{"compound": "Cu₂NBr", "space_group": "P4̄m2", "method": "optB88-vdW", "density of states within about 0.2 eV of the Fermi level [states/eV per atom]": 0.584, "mean Fermi velocity [10⁵ m/s]": 4.383}
{"compound": "ordered In₀.₅Ga₀.₅P", "space_group": "P3m1", "system": "-0.8% biaxial strain in the (0001) plane", "method": "HSE06@PBE", "calculated smallest direct gap [eV]": 1.478, "experimental value": "unstrained In0.5Ga0.5P (alloy, F-43m): band gap = 1.9 eV (298 K, direct, random alloy (disordered Ga/In))"}
{"compound": "cadmium iodide", "system": "nanosheet, -1% biaxial strain in its plane", "method": "PW91", "calculated band gap [eV]": 2.41}
{"compound": "LiMg2Mn3O8", "space_group": "R3m", "system": "at 10 GPa", "method": "DFT-PBEsol", "density of states within about 0.4 eV of the Fermi level [states/eV per atom]": 0.199, "spin polarisation near the Fermi level [%]": -95.62, "largest spin moment on one atom [μB]": 2.465}
{"compound": "ordered ZnS₀.₈Se₀.₂", "space_group": "R3m", "system": "-0.75% uniaxial strain along [11-20]", "method": "Stillinger-Weber (force field)", "energy relative to the unstrained cell [meV/atom]": 0.274, "uniaxial stress, positive in tension [GPa]": -0.494}
{"compound": "CrTiCN", "space_group": "R3m", "method": "optB88-vdW", "density of states within about 0.2 eV of the Fermi level [states/eV per atom]": 0.679, "mean Fermi velocity [10⁵ m/s]": 2.567, "spin polarisation near the Fermi level [%]": 42.58, "largest spin moment on one atom [μB]": 1.681}
{"compound": "Si₂CGe", "space_group": "R3m", "system": "+3% uniaxial strain along [0001]", "method": "DFT (LDA)", "volume [Å³ per atom]": 14.5}
{"compound": "Ga₆AlN₇", "space_group": "C2/m", "method": "DFT-PBE", "lowest optical phonon at the zone centre (negative if imaginary) [cm⁻¹]": 136.8}
{"compound": "Al₄N₃P", "space_group": "P3m1", "method": "PBE+D3(BJ)", "mean distance to the nearest neighbour [Å]": 1.990, "lattice constant a [Å]": 3.124, "mean distance from the Al site to its 3 nearest neighbours [Å]": 1.990}
{"compound": "iodine trifluoride", "space_group": "Cmc2₁", "method": "PBE0", "calculated band gap [eV]": 4.08}
{"compound": "FePt₂Ni", "space_group": "P6̄m2", "method": "SevenNet-l3i5 (machine-learned potential)", "bulk modulus [GPa]": 296}
{"compound": "B33 ZrNi", "space_group": "Cmcm", "system": "-2.4% biaxial strain in the (001) plane", "method": "DFT-r2SCAN", "longest distance from Ni to its first shell of neighbours [Å]": 2.714, "strain normal to the (001) plane [%]": 2.859}
{"compound": "MgMnSSe", "space_group": "Pmm2", "method": "PW91+U", "remark": "not the ground state", "net moment [μB per atom]": 1.25}
{"compound": "CaCuTiO₄", "space_group": "I4mm", "method": "SevenNet-0 (machine-learned potential)", "lowest optical phonon at the zone centre (negative if imaginary) [cm⁻¹]": -262.8}
{"compound": "brucite MgH₂O₂", "system": "+2.25% shear strain between [0001] and [1-100]", "method": "GW (G0W0 from PBE)", "calculated band gap [eV]": 7.43}
{"compound": "In₂Ga₄Se₃S₃", "system": "nanosheet, +6% uniaxial strain along a shortest lattice vector, other dimensions held", "method": "DFT-PBE", "remark": "doubtful", "hole mass (harmonic mean over directions) [m_e]": 3.780}